amorphous In-Zn-O with In:Zn = 1:3, Zn atom (bonded to 5 O; 3.91 Å from the defect) at interstitial H (charge +1; as a hydroxyl; nearest metals Zn at 2.1 Å, Zn at 2.4 Å, In at 2.6 Å, In at 2.7 Å and Zn at 2.7 Å) by r²SCAN (remark: such values missed their lab check; a learned potential made the glass; includes a lasting rearrangement of the glass) -> ⁶⁷Zn quadrupole coupling constant (C_Q) -21.1 MHz, electric field gradient asymmetry parameter 0.32